| Formula | Symmetry | Case | Method | RPBE energy relative to the mixture of competing phases [meV per atom] |
|---|---|---|---|---|
| orthorhombic lithium superoxide | - | compare: mixture | RPBE against the same mixture | 67 |
| SrCd2Si2 | I4/mmm | compare: mixture | RPBE against the same mixture | 36 |
| lithium aluminum sulfate | P-4 | compare: mixture | RPBE against the same mixture | -12 |
| Nb2AlC MAX phase | - | compare: mixture | RPBE against the same mixture | -21 |